Calculated properties

Q: What does r²SCAN ΔSCF on r²SCAN+rVV10 geometries give for a C atom (in a molecule with no bond to the surface; bonded to 2 H, O and C; one of 4 alike) of intact adsorbed Si(OEt)4 on amorphous SiO2 bearing 4.1 OH groups per square nanometer (adsorption density 0.69 nm⁻²) (remark: not checked against measurements; one small patch, and a learned potential made the glass; the surface is metastable, as it has a lower form)?
A: The core-level C 1s binding-energy shift (relative to C bonded to 2 H, O and C in gaseous Si(OEt)4) is 0.21 eV, the initial-state part of the C 1s shift (relative to C bonded to 2 H, O and C in gaseous Si(OEt)4) is 0.75 eV and the final-state (screening) part of the C 1s shift (relative to C bonded to 2 H, O and C in gaseous Si(OEt)4) is -0.54 eV.